We ran PBEsol on rescaled r2SCAN geometries (VASP) on N-site C at the (111) ISF in cubic AlN (aluminum nitride) [F-43m] (charge -1) (remark: not checked against measurements; uncertain by about 0.02 eV from the potential step across the fault) and found that its dopant segregation energy at the site closest to the fault plane, taken from the side of the polar fault with the lower dopant energy, negative values meaning segregation is favored is 0.248 eV and its minimum segregation energy over sites near the planar fault, for the side of the polar fault on which the defect has the lower energy, negative if bound to the fault is 0.009 eV.
When the reaction Ru(tmm)(CO)3 → Ru(tmm)(CO)2* + CO* (Ru(tmm)(CO)3 = tricarbonyl(trimethylenemethane)ruthenium) at a full inhibitor layer of acetic acid (bound by AcOH → C2H3O2* + ½ H2; 7.6 per nm²), less one molecule per cell, on Ru (0001), bare (1.57 nm² cell, gas at 10 Pa) is calculated with transition-state theory on optB88-vdW//r2SCAN+rVV10 (remark: not checked against measurements; from a constrained structure, not a true saddle; the inhibitors move aside, over an unknown barrier; with estimated vibrations), the log10(k/s⁻¹) from the adsorbed state at 250 °C is -18.2.